| Compound | System | Functional | Remark | ΔBE(Sb 3d) vs. defect-free bulk [eV] |
|---|---|---|---|---|
| GaSb | Va_Sb-H_i complex, charge +2, atom: Sb with 4 Ga at 2.61 to 2.69 Å, 4.4 Å from the defect | HSE06 ΔSCF on r2SCAN geometries | such values missed their lab check, which had only other elements; one k-point can split like atoms by about 0.3 eV | 0.50 |